Calculated properties

crystal  symmetry  functional  lattice parameter along the a axis [Å]  lab value
Al2MgO4 spinel  Fd-3m  vdW-DF-cx  8.126  a = 8.09 Å